r²SCAN+rVV10 run on UNiKTe3 (space group Cmcm) finished: net magnetic moment μ = 0.0 μB per atom
r²SCAN+U run on PuLiFr2Br6 (space group Fm-3m) finished: net magnetic moment μ = 0.5 μB per atom
r²SCAN run on AuLa4 (space group I4/m) finished: net magnetic moment μ = 0.0 μB per atom
r²SCAN run on Pu3UK4O12 (space group Immm) finished: net magnetic moment μ = 0.5 μB per atom
r²SCAN run on In4CoCa (space group Cmcm) finished: net magnetic moment μ = 0.0 μB per atom
r²SCAN run on CrWSc (space group Imma) finished: net magnetic moment μ = 0.0 μB per atom
r²SCAN run on In2Rh4NiSc (space group P4/mmm) finished: net magnetic moment μ = 0.0 μB per atom
r²SCAN+U+rVV10 run on CoPbCa2Cl8 (space group P2/m) finished: net magnetic moment μ = 0.0 μB per atom
r²SCAN+U run on Mn5Ba6O16 (space group Cmce) finished: net magnetic moment μ = 0.0 μB per atom
r²SCAN run on PuCu2Bi2O4S2 (space group I4/mmm) finished: net magnetic moment μ = 0.4 μB per atom
r²SCAN+rVV10 run on TiCuKTeSe2 (space group Cmcm) finished: net magnetic moment μ = 0.0 μB per atom
r²SCAN run on LaFeC (space group C2/m) finished: net magnetic moment μ = 0.0 μB per atom
r²SCAN run on Pt2USi2 (space group P4/nmm) finished: net magnetic moment μ = 0.0 μB per atom
r²SCAN run on PuN3O6 (space group R3m) finished: net magnetic moment μ = 0.0 μB per atom
r²SCAN run on La2Ni4IrSn3 (space group P-4m2) finished: net magnetic moment μ = 0.1 μB per atom
r²SCAN+U run on CrSnSbO6 (space group P42nm) finished: net magnetic moment μ = 0.0 μB per atom
r²SCAN+U run on InCeCl4 (space group C2/c) finished: net magnetic moment μ = 0.0 μB per atom
r²SCAN run on AlPtRuFe (space group F-43m) finished: net magnetic moment μ = 1.1 μB per atom
r²SCAN+rVV10 run on VCs2Se2S (space group C2/m) finished: net magnetic moment μ = 0.0 μB per atom
r²SCAN run on Ga2ZnSc3 (space group P-3m1) finished: net magnetic moment μ = 0.0 μB per atom
r²SCAN+U run on FeNi2SbO6 (space group R3) finished: net magnetic moment μ = 0.0 μB per atom
r²SCAN run on RhMn3Sc2 (space group P63/mmc) finished: net magnetic moment μ = 0.4 μB per atom
r²SCAN run on GaCrV2 (space group P42/mmc) finished: net magnetic moment μ = 0.0 μB per atom
r²SCAN run on MnCu5Zn8 (space group C2) finished: net magnetic moment μ = 0.3 μB per atom